B3LYP-D4/C-PCM with no outer waters predicts that aqueous [Au(CH2N5)(OH)]⁻ (linear, singlet, ligand bound by 1 ring N; ligand, in any protonation state: 5-aminotetrazolate) has a highest harmonic vibrational frequency of 3787 cm^-1. r²SCAN gives a free-standing [111] NW (diameter 0.96 nm) of cubic AlOs [Pm-3m, cubic] (Al14Os14 per period, 28 atoms in total) (remark: not checked against measurements; magnetic here, unlike the bulk, perhaps spuriously) an energy per atom relative to the bulk crystal at 0 K of 0.983 eV per atom and an excess energy normalized by the nominal surface area at 0 K of 2.81 J/m^2. LAK on r²SCAN geometries gives an O atom (bonded to 3 Ga at 1.84 to 1.96 Å) in amorphous Ga2O3 (defect-free, quenched sample 7) (remark: such values missed their lab check; a learned potential made the glass) a ¹⁷O NMR quadrupolar coupling parameter C_Q of 5.76 MHz. r²SCAN+rVV10 with HSE06 band edges predicts that vanadium at the Al position in tetragonal ordered Ga0.5Al0.5Sb [P-4m2, tetragonal] (atomically ordered alloy, each species in equilibrium with its pure elemental phase) (remark: not checked against measurements) has a formation energy ΔEf with the Fermi level at the center of the bandgap of 1.28 eV and a stable charge state q at midgap EF of 0.00 e. r²SCAN+rVV10 gives a single Na adatom on free-standing pristine graphene under 4% biaxial tensile strain (where the atom settles on the sheet) a q_Bader(Na) of 0.92 e and a shortest Na-C distance of 2.64 Å. PBEsol ΔSCF on r²SCAN+rVV10 geometries predicts that an O atom (bonded to H and O, and to Zr of the surface; donating an H bond to O) of intact adsorbed H2O2 on hydroxylated (-111) face of monoclinic-phase ZrO2 bearing 4.5 bridging OH groups per square nanometer (0.75 nm⁻² coverage) (remark: its lab check passed, but had no case like this; at best metastable, as a reacted form is lower; a bond of the surface opens; less sure, as electrons probably drifted into a level that the hole pulls down) has an O 1s binding energy (referenced to the vacuum level of the adsorbate-free surface, calibrated to one measured line) of 538.04 eV and a ΔEB(O 1s) relative to the substrate line of 3.21 eV. LAK on r²SCAN geometries predicts that an O atom (bonded to 4 In; 3.32 Å from the defect) at interstitial H (charge -1; as a hydroxyl; nearest metals In at 2.6 Å, In at 2.6 Å, In at 2.7 Å, Ga at 3.1 Å and In at 3.1 Å) in amorphous oxide with a metal composition of In:Ga:Zn = 4:1:1 (remark: such values missed their lab check; a learned potential made the glass; metals trap two of the electrons, and in HSE06 such forms are almost never as stable as charge +1; includes a lasting rearrangement of the glass) has a ¹⁷O NMR quadrupolar coupling parameter C_Q of -1.82 MHz. HSE gives Al on Si's site next to Mg on Si's site in 4H-SiC [P63mc] (in its lowest form at each charge) (remark: the pair may not be bound; not checked against measurements) a relaxation volume at charge -2, Fermi level at the top of the valence band of 11.6 Å^3, a relaxation volume in charge state -2 with the Fermi level at the conduction band minimum of 10.9 Å^3, a dE_f/dε_∥ ((001) biaxial strain, tension positive, charge state -2, EF = E_VBM) of -258 meV/%, a strain sensitivity of the defect formation energy under [100] uniaxial tensile stress, signed minimum over orientations (q = -2, Fermi level at VBM) of -126 meV/% and a strain coefficient of the formation energy (tension positive) for uniaxial loading along [100] with free lateral relaxation, most positive over orientations, charge -2, Fermi level at EV of -90 meV/%. LAK on r²SCAN geometries gives an O atom (bonded to 2 Ga and 1 Zn; to 2 Ga and 2 Zn without the defect; 3.60 Å from the defect) at interstitial H (charge +1; as a hydroxyl; nearest metals Zn at 2.4 Å, Zn at 2.4 Å, Zn at 2.6 Å, Ga at 2.7 Å and Zn at 2.7 Å) in amorphous Ga-Zn oxide (Ga:Zn = 1:1) (remark: such values missed their lab check; a learned potential made the glass; includes a lasting rearrangement of the glass) a ¹⁷O NMR quadrupolar coupling parameter C_Q of 4.12 MHz. harmonic transition-state theory on rev-vdW-DF2 gives the formation of CH3C(CH3)OH* and H* from CH3CH(CH3)OH* on the Mo(110) slab with Cp preadsorbed at a surface density of 2.3 nm⁻² (simulation cell of 1.75 nm² in the surface plane) (remark: this method missed its lab check on clean surfaces' barriers; may be too fast, as any rise to the separated fragments isn't counted) a log10 kf(200 °C) in s⁻¹ of 4.2, a log10 kf(300 °C) in s⁻¹ of 5.6 and a log10 kf(400 °C) in s⁻¹ of 6.7. RPBE on r²SCAN geometries gives the recoil ejection of HfF from the surface of F-modified a-HfO2 (O → 2 F, 2.5 per nm²), initially bare (Hf at z_top − 1.83 Å (z_top = highest atom), HfF kicked as one unit along the outward normal, bonded to the surface via 2 Hf-O and 2 Hf-F, A = 1.19 nm², T = 0 K) (remark: not checked against measurements; a learned potential made the glass) a ΔE for removal of neutral HfF to infinity (all atoms frozen) of 17.45 eV. DD-PBE0 on HSE06 geometries gives Fe on Ga's site next to interstitial F in wurtzite GaN [P63mc] (charge -1, spin 5/2, about Cs symmetry, nucleus: Fe with 1 F at 1.95 Å and 4 N at 1.98 to 2.06 Å, part of the defect and with the most spin) a spin density integrated over the atom's Voronoi cell of 4.098 electrons. r²SCAN gives O-deficient site (V_O) with 2 H added, close to the a-Al2O3/a-SiO2 interface (a-SiO2 side of interface 1, d = 0.5 Å) (remark: one site in one model; not checked against measurements) a passivation reaction energy referenced to H2 molecules, with the Fermi level at mid-gap of amorphous Al2O3 (negative = exothermic) of -0.49 eV. rev-vdW-DF2//r²SCAN+rVV10 gives the reaction O-VOCl2* + H2O + H2O → O-VOCl(OH)* + HCl + H2O (co-reactant's ligand exchange; following O-H* + VOCl3 → O-VOCl2* + HCl; the grafted V is bonded to one O of the surface) on α-cristobalite SiO2(101) with 4.9 single silanols per nm² (1.63 nm² cell) (remark: r2SCAN+rVV10 missed its lab check on barriers) a ΔE‡ (from the adsorbed state) of 0.56 eV, a transition state energy with respect to the isolated reactants of -0.55 eV, a backward barrier from the adsorbed products of 0.06 eV and a maximum uphill energy along the full pathway through desorption, from any state to any later one of 1.17 eV. RPBE//r²SCAN+rVV10 predicts that the etch step CF3(g) → CF3 (on the site's neighbour Si), with none of the surface's bonds parted (the first reaction of CF3• near the Si-Si back bond of (*Si)2(*SiF)SiF) on Si(100)-(2×1), with one F on each dimer atom (1.18 nm² cell) (remark: r2SCAN+rVV10 missed its lab check on barriers; another bond may react more easily; semilocal DFT tends to lower or remove radicals' barriers) has a barrier height ΔE‡ above the adsorbed pre-reaction complex of 0.75 eV, a barrier height relative to the separated reactants of 0.97 eV, an activation energy of the reverse reaction of 0.27 eV and a largest energy rise from any state to a later one on the reaction profile (overall barrier) of 0.97 eV. B2GP-PLYP-D3(BJ)//ωB97X-D3(BJ) predicts that the gas-phase dissociative electron attachment e⁻ + BPhCl2 → BCl2⁻ + Ph (remark: not checked against measurements) has a thermochemical threshold Eth(0 K) of 3.91 eV. r²SCAN gives layered hexagonal phase of ZnO containing sodium at 8.33% and gallium at 8.33% of the cation sites, constrained to stay flat (cell and ions relaxed to zero stress, single Zn40Na4Ga4O48 SQS cell) (remark: not checked against measurements) an a-axis lattice constant of 3.451 Å and a lattice constant c of 4.424 Å. r²SCAN gives an In atom (neighbours O at 2.07, 2.15, 2.18, 2.20, 2.27 and 2.28 Å; nearest metal Ga at 3.20 Å; 6.24 Å from the defect) at an O vacancy holding one H (charge 0; as H on metal; the missing O was bonded to 3 In and 1 Ga; nearest metals Ga at 2.1 Å, In at 2.5 Å, In at 2.7 Å, In at 3.2 Å and In at 3.2 Å) in amorphous In-Ga oxide (In:Ga = 1:1) (remark: a learned potential made the glass; this form is never the stable one in HSE06) a s-orbital spin population in the atom's PAW sphere of 0.003 electrons, an on-site p spin magnetisation within the PAW radius of 0.001 electrons and an on-site d spin population (PAW sphere) of 0.000 electrons. HSE06 on r²SCAN+rVV10 geometries gives (Ca, Hf)-codoped w-Al0.75Sc0.25N with Ca on 8.33% and Hf on 8.33% of cation sites (stress-free, one Al28Sc12Hf4Ca4N48 SQS, homogeneous ferroelectric reversal along the path through the layered-hexagonal nonpolar reference) (remark: not checked against measurements) a barrier height for polarization switching of 78.8 meV per formula unit. rev-vdW-DF2 gives the reaction Ru(cyclo[CH2CHCHCHCHCH])* → Ru* + cyclo[CH2CHCHCHCHCH]* on Ru/Si-terminated CsCl-type RuSi(110) precovered with 14.4 Si per nm² (simulation cell of 0.97 nm² in the surface plane) (remark: this method missed its lab check on clean surfaces' barriers; only an estimate, as no saddle converged) a forward activation barrier from the adsorbed reactant of 2.40 eV, an activation energy of the reverse reaction from the separately adsorbed products of 2.44 eV and a transition-state energy relative to that on the clean surface, both referenced to the gas phase of -0.52 eV. LAK ΔSCF on r²SCAN geometries gives the metal atom (of those within 4 Å) whose 1s level changes most at an O vacancy (charge +2) in a-InGaO (In:Ga = 1:2) (remark: not checked against measurements; a learned potential made the glass; without the cell's charged background, about 0.2 eV higher per unit of positive charge; some sites include a lasting rearrangement of the glass) a site-averaged Ga 2p CLS (21 Ga sites, site BE minus mean Ga BE in the defect-free film) of 0.43 eV, a minimum Ga 2p core-level shift (CLS) across 21 Ga sites, referenced to the mean Ga binding energy in the defect-free film of -0.43 eV, a ΔBE(Ga 2p) relative to the Ga mean in the defect-free film (max of 21 Ga sites) of 1.03 eV, a mean Ga 2p core-level binding-energy shift over the 3 sites bonded to 3 O (relative to the Ga mean in the defect-free film) of 0.99 eV, a mean Ga 2p core-level binding-energy shift over the 16 sites bonded to 4 O (relative to the Ga mean in the defect-free film) of 0.33 eV and a site-averaged In 3d CLS (16 In sites, site BE minus mean In BE in the defect-free film) of 0.24 eV. HSE gives a zinc substitutional on boron in zincblende BN (total magnetic moment 2 μB for q = +1 and 1 μB for q = 0) (remark: such energies were too low in their lab check) a vertical photoluminescence energy for electron capture at charge +1 of 5.29 eV and a vertical photoionization energy for hole emission from charge state +1 of 0.49 eV. DD-PBE0 on HSE06 geometries gives the La–Ta complex (La_Zr–Ta_Hf) in ordered Hf0.5Zr0.5O2 [Pc, monoclinic] (polar orthorhombic phase, Hf and Zr in alternate (001) planes, charge -1, spin 1/2, about C1 symmetry, nucleus: Ta with 7 O at 1.93 to 2.30 Å, part of the defect and with the most spin) a spin density integrated over the atom's Voronoi cell of 0.673 electrons. DD-PBE0 on HSE06 geometries gives the Si–Si complex (Si_Hf–Si_Hf) in hafnon (HfSiO4) (charge +1, spin 1/2, about C1 symmetry, nucleus: Hf with 8 O at 2.07 to 2.30 Å, 4.23 Å from the atom with the most spin) (remark: the isotropic part lacks core polarization) an A_iso(¹⁷⁷Hf) of -1.24 MHz and an axial part (A∥ − A_iso)/2 of the ¹⁷⁷Hf hyperfine tensor of 0.12 MHz. LAK on r²SCAN geometries gives an O atom (bonded to 1 In, 1 Ga and 2 Zn at 1.95 to 2.13 Å) in amorphous In-Ga-Zn oxide (In:Ga:Zn = 1:3:2) (defect-free, quenched sample 8) (remark: such values missed their lab check; a learned potential made the glass) a ¹⁷O NMR quadrupolar coupling parameter C_Q of 2.55 MHz. r²SCAN gives an O atom (bonded to 3 In and 1 Ga; 2.69 Å from the defect) at an O vacancy (charge 0; the missing O was bonded to 3 In and 1 Ga; nearest metals In at 1.7 Å, In at 2.0 Å, Ga at 2.4 Å, In at 2.7 Å and In at 3.6 Å) in amorphous In-Ga oxide (In:Ga = 3:1) (remark: not checked against measurements; a learned potential made the glass; with the core hole its sign may differ) a ΔEB(O 1s, initial state) with respect to the pristine-film O average of 0.07 eV and a defect-induced initial-state shift in the O 1s binding energy of the same atom of 0.00 eV. r²SCAN+rVV10 on rescaled rev-vdW-DF2 geometries predicts that inward diffusion of F at the Al-terminated γ-TiAl(110) surface (indices of the four-atom cell, the most weakly bound atom of an adsorbed layer of 10.2 F atoms/nm² (7 per cell), with the others left on the surface, from its most stable site on the surface to that up to 2.15 Å deep) (remark: not checked against measurements; the slab may have a lower magnetic state; a lower route may have been missed) has a zero-point-exclusive overall barrier height of 2.48 eV. r²SCAN predicts that polar orthorhombic (Pca21) Hf0.75Zr0.25O2 with Ba on 3.12% of the cation sites and compensating vacancies on 1.56% of the O sites (stress-free, one quasi-random Hf23Zr8BaO63 cell, uniform polarization reversal through the tetragonal structure) (remark: the same calculation in r2SCAN+rVV10 missed its lab check; real films switch at far lower fields) has an intrinsic coercive field from the maximum slope of the switching path, forward of 13.5 MV/cm and an ideal coercive field from the steepest point of the switching energy profile, backward of 7.8 MV/cm. r²SCAN-D4//ωB97X-D3(BJ) gives the post-reaction complex of the ligand exchange TaF5 + In(CH3)3 → Ta(CH3)F4 + In(CH3)2F in the gas phase (total electron spin 0) (remark: not checked against measurements) a relative enthalpy ΔH at 298 K (isolated reactants taken as zero) of -109.8 kJ mol⁻¹. r²SCAN predicts that an In atom (bonded to 6 O; 3.21 Å from the defect) at an O vacancy with one H 2.4 Å away (charge -1; as H on metal; the missing O was bonded to 1 In and 3 Zn; the metals nearest to the vacant site are In at 1.7 Å, Zn at 1.8 Å, Zn at 2.0 Å, Zn at 2.3 Å and In at 3.3 Å) in a-InZnO (In:Zn = 1:3) (remark: not checked against measurements; a learned potential made the glass; it may ionize in a larger cell; metals trap two of the electrons, and in HSE06 such forms are almost never as stable as charge +1; without the cell's charged background, about 0.2 eV higher per unit of positive charge; with the core hole its sign may differ) has a ΔEB(In 1s, initial state) with respect to the pristine-film In average of -0.74 eV and a defect-induced initial-state shift in the In 1s binding energy of the same atom of -0.04 eV. RPBE gives an Y substitutional (Y_Fe) in bcc Fe (remark: this method missed its lab check) a change in defect formation energy at -1.5% volumetric strain under hydrostatic deformation of 256 meV, a change in defect formation energy at +1.5% volumetric strain under hydrostatic deformation of -255 meV, a formation energy shift under -2% in-plane biaxial strain on (110) of 399 meV, a formation energy shift under +2% in-plane biaxial strain on (110) of -365 meV, a ΔE^f (σ ∥ [100], ε = -1%) of 51 meV and a ΔE^f (σ ∥ [100], ε = +1%) of -52 meV. LAK on r²SCAN geometries predicts that 4H-SiC (P63mc) with Mg on 6.25% of the Si sites (3.0×10²¹ cm⁻³) (periodic array of neutral dopants, site beside 4 C (quasi-cubic), at the undoped r2SCAN lattice, site symmetry 3m, no spin-orbit coupling) (remark: not checked against measurements; another form is close in energy, and other methods may prefer it) has an energy shift of the lowest minority-spin split CBM level relative to the undoped host of -0.017 eV, a spectral wt. (lowest CB-edge sublevel, minority spin) of 61 %, a ΔE on doping, 2nd-lowest split CBM level (minority spin) of 0.340 eV and a spectral weight of the second-lowest minority-spin level derived from the conduction-band edge of 31 %.